Simulation summary

| Compound | Symmetry | Case | Theory | Remark | Binding energy Eb in the most energetically favorable arrangement identified (positive values indicate attraction) [eV] |
|---|---|---|---|---|---|
| Mo | Im-3m | Si-H pair (Si on Mo's site and interstitial H), 108-site supercell | RPBE on rescaled r²SCAN geometries | not checked against measurements | 0.039 |